{"compound": "MnSb2Se5", "space_group": "P3", "method": "r²SCAN+rVV10", "formation energy [eV atom⁻¹]": -0.40}
{"compound": "monoclinic Au4Ag2Ra", "space_group": "C2/c, no. 15", "method": "DFT (r2SCAN)", "formation energy [eV atom⁻¹]": -0.34}
{"compound": "Y2Mn2Te5", "space_group": "C2/m", "method": "r²SCAN+rVV10", "formation energy [eV atom⁻¹]": -1.14}
{"compound": "trigonal RuSr3Sb3", "space_group": "P3m1, no. 156", "method": "DFT (r2SCAN)", "formation energy [eV atom⁻¹]": -0.92}
{"compound": "rhombohedral AlPO3", "space_group": "R3, no. 146", "method": "DFT (r2SCAN)", "formation energy [eV atom⁻¹]": -2.49}
{"compound": "Cs2Ag(BF4)F2", "space_group": "P4/nbm", "method": "HSEsol", "formation energy [eV atom⁻¹]": -2.67}
{"compound": "monoclinic Mo2YN5", "space_group": "C2/c, no. 15", "method": "r²SCAN+rVV10", "formation energy [eV atom⁻¹]": -1.00}
{"compound": "trigonal Zn36O35", "space_group": "P3m1, no. 156", "system": "nonmagnetic calculation", "method": "DFT (r2SCAN)", "formation energy [eV atom⁻¹]": -1.60}
{"compound": "rhombohedral ScY3P4", "space_group": "R-3m, no. 166", "method": "DFT (r2SCAN)", "formation energy [eV atom⁻¹]": -1.81}
{"compound": "Fe5In3O12", "space_group": "P-31m", "method": "r²SCAN+U", "formation energy [eV atom⁻¹]": -1.76}
{"compound": "trigonal ordered Sc0.5Al0.5NbN2", "space_group": "P-3m1, no. 164", "method": "DFT (r2SCAN)", "formation energy [eV atom⁻¹]": -1.61}
{"compound": "tetragonal Au2Se", "space_group": "I41/amd, no. 141", "system": "nonmagnetic calculation", "method": "r²SCAN+rVV10", "formation energy [eV atom⁻¹]": -0.01}
{"compound": "LiCo2MoN4", "space_group": "I-42m", "method": "DFT (r2SCAN)", "formation energy [eV atom⁻¹]": -0.23}
{"compound": "monoclinic VNi3O5", "space_group": "P21/m, no. 11", "method": "r²SCAN+U", "formation energy [eV atom⁻¹]": -1.63}
{"compound": "tetragonal ReK2Cl2F4", "space_group": "I4/mmm, no. 139", "method": "DFT (r2SCAN)", "formation energy [eV atom⁻¹]": -2.32}
{"compound": "monoclinic VY2Te5", "space_group": "C2/m, no. 12", "method": "r²SCAN+rVV10", "formation energy [eV atom⁻¹]": -1.22}
{"compound": "Mo3O5", "space_group": "C2/c", "method": "r²SCAN+U", "formation energy [eV atom⁻¹]": -1.93}
{"compound": "trigonal RuTi4Ge", "space_group": "P-3m1, no. 164", "method": "DFT (r2SCAN)", "formation energy [eV atom⁻¹]": -0.54}
{"compound": "rock-salt LaP", "space_group": "Fm-3m", "system": "no spin", "method": "DFT (r2SCAN)", "formation energy [eV atom⁻¹]": -1.82, "measured": "LaP (NaCl type, Fm-3m): formation enthalpy -72.2 kcal/mol"}
{"compound": "ScGaSb2", "space_group": "P3m1", "method": "r²SCAN+rVV10", "formation energy [eV atom⁻¹]": -0.43}
{"compound": "monoclinic Ga2Ni3Sb4", "space_group": "P21/c, no. 14", "method": "r²SCAN+rVV10", "formation energy [eV atom⁻¹]": -0.15}
{"compound": "Sc2Se3", "space_group": "Fddd", "method": "r²SCAN+rVV10", "formation energy [eV atom⁻¹]": -1.98}
{"compound": "monoclinic SnSc2Te5", "space_group": "C2/m, no. 12", "method": "r²SCAN+rVV10", "formation energy [eV atom⁻¹]": -0.92}
{"compound": "orthorhombic Au2PdV2", "space_group": "Immm, no. 71", "method": "DFT (r2SCAN)", "formation energy [eV atom⁻¹]": -0.17}
{"compound": "cubic CuSb2", "space_group": "Pa-3, no. 205", "method": "r²SCAN+rVV10", "formation energy [eV atom⁻¹]": 0.09}
{"compound": "tetragonal Mo8SrO12", "space_group": "P4/mnc, no. 128", "method": "DFT (r2SCAN)", "formation energy [eV atom⁻¹]": -2.02}
{"compound": "monoclinic Sm2O3", "space_group": "C2/m, no. 12", "method": "r²SCANh", "formation energy [eV atom⁻¹]": -3.75, "measured": "formation enthalpy -437.9 kcal/mol (monoclinic, 298 K)"}
{"compound": "MgMoF8", "space_group": "P-3", "method": "HSE06+D3", "formation energy [eV atom⁻¹]": -2.81}
{"compound": "trigonal VSc4Cs7S12", "space_group": "P3m1, no. 156", "method": "hybrid DFT (HSE06)", "formation energy [eV atom⁻¹]": -1.61}
{"compound": "monoclinic V2SiO6", "space_group": "Cm, no. 8", "method": "r²SCAN+U", "formation energy [eV atom⁻¹]": -2.59}
{"compound": "SiS", "space_group": "Cmcm", "method": "r²SCAN+rVV10", "formation energy [eV atom⁻¹]": -0.49}
{"compound": "BaIn2RuO6", "space_group": "P63/mmc", "method": "DFT (r2SCAN)", "formation energy [eV atom⁻¹]": -1.60}